## SnHgAg2Te3S [Cm], electrons as charge carriers
HSE06 with spin–orbit coupling results
thermoelectric power (TEP) at 600 K with doping of 1e+18 per cubic centimetre: -315 μV K⁻¹
thermoelectric power (TEP) at 600 K with doping of 1e+19 per cubic centimetre: -165 μV K⁻¹
thermoelectric power (TEP) at 600 K with doping of 1e+20 per cubic centimetre: -92 μV K⁻¹

## V2TiSrO8 [C2/m], electrons as charge carriers
r²SCAN with spin–orbit coupling results
thermoelectric power (TEP) at 600 K with doping of 1e+18 per cubic centimetre: -643 μV K⁻¹
thermoelectric power (TEP) at 600 K with doping of 1e+19 per cubic centimetre: -445 μV K⁻¹
thermoelectric power (TEP) at 600 K with doping of 1e+20 per cubic centimetre: -249 μV K⁻¹
thermoelectric power (TEP) at 600 K with doping of 1e+21 per cubic centimetre: -74 μV K⁻¹

## Ba5Sb2O2 [P4/mmm], holes
HSE06 with spin–orbit coupling results
thermoelectric power (TEP) at 600 K with doping of 1e+18 per cubic centimetre: 451 μV K⁻¹
thermoelectric power (TEP) at 600 K with doping of 1e+19 per cubic centimetre: 264 μV K⁻¹
thermoelectric power (TEP) at 600 K with doping of 1e+20 per cubic centimetre: 124 μV K⁻¹
thermoelectric power (TEP) at 600 K with doping of 1e+21 per cubic centimetre: 40 μV K⁻¹

## SrH4P2O4 [C2/c], electrons as charge carriers
HSE06 with spin–orbit coupling results
thermoelectric power (TEP) at 600 K with doping of 1e+18 per cubic centimetre: -723 μV K⁻¹
thermoelectric power (TEP) at 600 K with doping of 1e+19 per cubic centimetre: -525 μV K⁻¹
thermoelectric power (TEP) at 600 K with doping of 1e+20 per cubic centimetre: -329 μV K⁻¹
thermoelectric power (TEP) at 600 K with doping of 1e+21 per cubic centimetre: -148 μV K⁻¹

## MgZnSn2As4 [I-4], electrons
r²SCAN with spin–orbit coupling results
remark: The undoped crystal's own electrons and holes change the coefficient by 10 μV/K or more up to 10¹⁸ per cm³ at 900 K, and the second set's often at heavier doping and lower temperature too. Those values hang on the gap, and on giving electrons and holes the same relaxation time. r2SCAN usually makes a gap too narrow. HSE06 gives these bands a gap of 0.93 eV
thermoelectric power (TEP) at 600 K with doping of 1e+18 per cubic centimetre: -240 μV K⁻¹
thermoelectric power (TEP) at 600 K with doping of 1e+19 per cubic centimetre: -108 μV K⁻¹
thermoelectric power (TEP) at 600 K with doping of 1e+20 per cubic centimetre: -94 μV K⁻¹

## NaZnSiO4H [P212121], electrons as charge carriers
HSE06 with spin–orbit coupling results
thermoelectric power (TEP) at 600 K with doping of 1e+18 per cubic centimetre: -482 μV K⁻¹
thermoelectric power (TEP) at 600 K with doping of 1e+19 per cubic centimetre: -287 μV K⁻¹
thermoelectric power (TEP) at 600 K with doping of 1e+20 per cubic centimetre: -115 μV K⁻¹

## TiZnLa2O6 [P21/c], p-type carriers
r²SCAN with spin–orbit coupling results
thermoelectric power (TEP) at 600 K with doping of 1e+18 per cubic centimetre: 757 μV K⁻¹
thermoelectric power (TEP) at 600 K with doping of 1e+19 per cubic centimetre: 559 μV K⁻¹
thermoelectric power (TEP) at 600 K with doping of 1e+20 per cubic centimetre: 365 μV K⁻¹
thermoelectric power (TEP) at 600 K with doping of 1e+21 per cubic centimetre: 190 μV K⁻¹

## ZnIn3AsSe4 [P1], electrons
HSE06 with spin–orbit coupling results
thermoelectric power (TEP) at 600 K with doping of 1e+18 per cubic centimetre: -325 μV K⁻¹
thermoelectric power (TEP) at 600 K with doping of 1e+19 per cubic centimetre: -148 μV K⁻¹
thermoelectric power (TEP) at 600 K with doping of 1e+20 per cubic centimetre: -46 μV K⁻¹

## C6H6CuN5 [Pmmn], holes
HSE06 with spin–orbit coupling results
thermoelectric power (TEP) at 600 K with doping of 1e+18 per cubic centimetre: 782 μV K⁻¹
thermoelectric power (TEP) at 600 K with doping of 1e+19 per cubic centimetre: 583 μV K⁻¹
thermoelectric power (TEP) at 600 K with doping of 1e+20 per cubic centimetre: 385 μV K⁻¹
thermoelectric power (TEP) at 600 K with doping of 1e+21 per cubic centimetre: 184 μV K⁻¹

## LaCa2SbO6 [P21/c], p-type carriers
r²SCAN with spin–orbit coupling results
thermoelectric power (TEP) at 600 K with doping of 1e+18 per cubic centimetre: 763 μV K⁻¹
thermoelectric power (TEP) at 600 K with doping of 1e+19 per cubic centimetre: 565 μV K⁻¹
thermoelectric power (TEP) at 600 K with doping of 1e+20 per cubic centimetre: 368 μV K⁻¹
thermoelectric power (TEP) at 600 K with doping of 1e+21 per cubic centimetre: 185 μV K⁻¹

## MgCaGe [P-62m], p-type carriers
HSE06 with spin–orbit coupling results
thermoelectric power (TEP) at 600 K with doping of 1e+18 per cubic centimetre: 94 μV K⁻¹
thermoelectric power (TEP) at 600 K with doping of 1e+19 per cubic centimetre: 280 μV K⁻¹
thermoelectric power (TEP) at 600 K with doping of 1e+20 per cubic centimetre: 142 μV K⁻¹
thermoelectric power (TEP) at 600 K with doping of 1e+21 per cubic centimetre: 65 μV K⁻¹

## TaGa3Sr3Si2O14 [P321], electrons as charge carriers
r²SCAN with spin–orbit coupling results
thermoelectric power (TEP) at 600 K with doping of 1e+18 per cubic centimetre: -570 μV K⁻¹
thermoelectric power (TEP) at 600 K with doping of 1e+19 per cubic centimetre: -374 μV K⁻¹
thermoelectric power (TEP) at 600 K with doping of 1e+20 per cubic centimetre: -194 μV K⁻¹
thermoelectric power (TEP) at 600 K with doping of 1e+21 per cubic centimetre: -74 μV K⁻¹